NaMgCuSe2 (space group P2/c) by r2SCAN+SOC -> formation energy from the elements -1.0 eV per atom
LaRuGe (space group P4/nmm) by DFT (PBEsol) -> formation energy from the elements -0.7 eV per atom
Ti6SnPb (space group Amm2) by BEEF-vdW -> formation energy from the elements -0.1 eV per atom
Pb3Si11 (space group I-4m2) by hybrid DFT (HSE06) (remark: doubtful: it includes the strain energy of another functional's geometry) -> formation energy from the elements 0.3 eV per atom
MgIn2SiN4 (space group I-42m) by MACE-MPA-0 (machine-learned potential) -> formation energy from the elements -0.6 eV per atom
MgHg4S5 (space group R3m) by hybrid DFT (HSE06) -> formation energy from the elements -0.5 eV per atom
InCdBiBr2Cl4 (space group C2) by rev-vdW-DF2 (remark: doubtful: it includes the strain energy of another functional's geometry) -> formation energy from the elements -1.1 eV per atom
YPtNi (space group Imma) by DFT (PBEsol) -> formation energy from the elements -0.8 eV per atom